| formula | space group | case | theory | remark | result |
|---|---|---|---|---|---|
| 4H-SiC | - | complex formed by silicon-site gallium and silicon-site vanadium, Si(h) and Si(k) sites, total magnetization 1 μ_B (q = -1) and 2 μ_B (q = -2) | r²SCAN | the pair isn't bound at some charges | configuration-coordinate difference ΔQ between the q = -1 and q = -2 equilibrium geometries 0.63 amu^½ Å; maximum ionic displacement between the -1 and -2 charge states 0.07 Å |
| ZnF2(110) surface | - | reaction Zn* + F* + H2O(g) → Zn(OH)* + HF(g) at a top Zn atom (originally bonded to 5 F), surface unit cell of 1.65 nm² | ωB97M-V//r2SCAN+rVV10 | not checked against measurements | reaction energy of ligand uptake 0.03 eV |
| decomposition of adsorbed Si(CH3)3(OC(CH3)(CHC(CH3)(O))) to adsorbed Si(CH3)2(OC(CH3)(CHC(CH3)(O))) and adsorbed CH3 on Cu(111) | - | - | harmonic transition-state theory on rev-vdW-DF2 | this method missed its lab check on barriers | log10 kf(200 °C) in s⁻¹ -6.1; log10 kf(300 °C) in s⁻¹ -3.0; log10 kf(400 °C) in s⁻¹ -0.7; log10 of the reverse rate constant in s⁻¹ at 300 °C, per site at unit coverages 2.3; log10 of the reactive uptake coefficient per gas-surface collision at T = 300 °C -13.1 |
| amorphous phase of GeS2 | - | reaction Ge-S + HCl → Ge-Cl + H-S of one molecule with one Ge-S bond, product state for one 2.35 Å Ge–S bond chosen for a low-energy transition state, attacked Ge bonded to 2 S, leaving S bonded to 2 Ge with a bond angle of 83° | r2SCAN+rVV10 | a learned potential made the glass; the attacked bond doesn't fully break | r(Ge_attacked–S_leaving) 2.83 Å; Ge–Cl distance (attacked atom to the molecule's Cl) 2.24 Å; distance between the attacking molecule's chlorine and the transferring hydrogen 2.80 Å; distance between the leaving S and the transferred H 1.35 Å |
| α-cristobalite SiO2 (101) with silanol number αOH = 4.9 nm⁻² (single silanols) | - | C atom (in C4H14N3Zr; bonded to 3 H and N; one of 4 alike) of the adsorbed product of the step O-Zr(NMe2)3* + NH3 → O-Zr(NH2)(NMe2)2* + HNMe2 (earlier: Zr(NMe2)4 binds at O-H and loses NMe2 as HNMe2), adsorbed at an areal density of 0.61/nm² | PBEsol ΔSCF on r2SCAN+rVV10 geometries | not checked against measurements; the product may have lower forms | ΔEB C 1s relative to Zr(NMe2)4 in the gas phase, C with 3 H and N neighbours, averaged over 8 atoms -0.13 eV |
| the reaction SiHCl3* → SiCl3* + H* on Si-terminated C54-TiSi2(111) precovered with 8.8 Br per nm² | - | 1.36 nm² cell | harmonic transition-state theory on rev-vdW-DF2 | this method missed its lab check on clean surfaces' barriers; the surface itself rearranges; the layer has a lower arrangement that the search missed; the search may have missed a lower arrangement of the layer; may include a further rebuilding of the surface; the layer is metastable; may be too fast, as any rise to the separated fragments isn't counted | log10 kf(200 °C) in s⁻¹ -3.1; log10 kf(300 °C) in s⁻¹ -0.2; log10 kf(400 °C) in s⁻¹ 1.8 |
| clean cobalt (0001) surface | - | ordered monolayer of the carboxylic acid C12H25NO2 (R-COOH → RCOO* + ½ H2, R = 11-aminoundecyl), 4.76 molecules/nm², 1 per cell | rev-vdW-DF2 | not checked against measurements; uncertain by about 0.2 μB | coating-induced spin moment change of the ferromagnetic slab 0.0 μB per molecule |
| a-In–Ga–Zn–O with cation ratio In:Ga:Zn = 1:3:6 | - | Ga atom (bonded to 4 O; 1.60 Å from the defect) at an O vacancy (charge +2; the missing O was bonded to 2 Ga and 1 Zn; nearest metals Ga at 1.6 Å, Ga at 2.0 Å, Zn at 2.4 Å, Ga at 3.3 Å and Zn at 3.3 Å) | LAK on r2SCAN geometries | such values missed their lab check; a learned potential made the glass; includes a lasting rearrangement of the glass; the sign means little, as η is near 1 | C_Q(⁷¹Ga) -13.9 MHz |
| gaseous Si(iPr)4 | - | name: tetraisopropylsilane | binary-encounter-Bethe (BEB) theory on Hartree-Fock orbitals with an ωB97M-V threshold | this method missed its lab check | maximum of the total ionization cross section σ_ion(E) for electron collisions 36.1 Å² |
| NH2-adsorbed slab of hydroxylated tetragonal SrTiO3(001), SrO-ended, with 3.3/nm² OH bridging pairs of Sr and 3.3/nm² lattice OH | - | adsorbed as the whole molecule, 0.83 per square nanometre | r2SCAN+rVV10 | the real surface's reconstruction is left out; the surface is metastable, as it has a lower form | E_def(surface) 0.12 eV; adsorbate distortion energy 0.00 eV; interaction energy between the distorted adsorbate and distorted surface -0.85 eV; nonlocal dispersion component of E_ads -0.12 eV; adsorption-induced change in zero-point energy 0.11 eV; maximum adsorbate vibrational wavenumber (harmonic approximation) 3426 cm^-1 |
| solid Cd(C6H12N2)(Me)2 (C6H12N2 has SMILES C1CN2CCN1CC2) | - | Pnma molecular crystal, 4 f.u. per primitive cell | rev-vdW-DF2 | - | mean Cd-C bond length 2.166 Å; mean Cd-N bond length 2.589 Å; shortest intermolecular hydrogen–hydrogen contact distance 2.10 Å; closest intermolecular C···H contact 2.85 Å; closest intermolecular N···C contact 3.57 Å; closest intermolecular Cd···N contact 2.75 Å |
| orthorhombic Sb2Se3 | No. 62 | Pd_i | DD-RSH-CAM | a lower state may be missing; less sure for a partly filled d or f shell; this method missed its lab check | ε(0/2+) − Ev 0.61 eV; Ec − ε(0/2+) 0.76 eV; ε(2-/0) − Ev 1.01 eV; Ec − ε(2-/0) 0.36 eV |